DFT results

Crystal; Case; Method; Remark; Result
CH3CH2C* → CH3CHC* + H* on the Al-terminated Al3Ti(110) surface; -; optB88-vdW//rev-vdW-DF2; not checked against measurements; reaction energy (each species adsorbed separately) 0.29 eV
*HCOOH → *HCOO + *H on Mo(110) predosed with bromine to 5.3 atoms nm⁻²; 1.12 nm² cell; harmonic transition-state theory on optB88-vdW//rev-vdW-DF2; "the same calculation in rev-vdW-DF2 missed its lab check on clean surfaces' barriers; the layer rearranges into a higher form than its reference, and a lower one may exist; any barrier to entering the layer is left out"; log10 of the reaction probability per collision from the gas (300 °C, if the layer doesn't block it) 0.0
wurtzite AlN with Be on 12.5% of the cation sites and Hf on 12.5% of the cation sites; stress-free, one quasi-random Al36Be6Hf6N48 cell; r2SCAN+rVV10; -; "mean Born effective charge of Al (perpendicular to c) 2.59 e; mean Born effective charge of Al (along c) 2.77 e; mean Born effective charge of Hf (perpendicular to c) 3.54 e; mean Born effective charge of Hf (along c) 4.20 e; mean Born effective charge of Be (perpendicular to c) 1.82 e; mean Born effective charge of Be (along c) 1.85 e"
hydroxylated α-cristobalite SiO2(101) with 4.9 single silanols per nm²; "reaction O-Hf(MeCp)2(OMe)* + H2O → O-Hf(MeCp)2(OH)* + MeOH (co-reactant's ligand exchange; following O-H* + Hf(MeCp)2Me(OMe) → O-Hf(MeCp)2(OMe)* + CH4; the grafted Hf is bonded to one O of the surface), 1.63 nm² cell"; transition-state theory on rev-vdW-DF2//r2SCAN+rVV10; "r2SCAN+rVV10 missed its lab check on barriers; a higher saddle may lie on the way"; "log10 of the rate constant of crossing the barrier in s⁻¹ (from the adsorbed state, 300 °C) 0.8; log10 of the rate constant of crossing the barrier in s⁻¹ (from the adsorbed state, 400 °C) 2.4"